AM05 run on Si₃SrZn₄ (P4/mmm, no. 123) finished: density of states within about 0.2 eV of the Fermi level = 0.232 states/eV per atom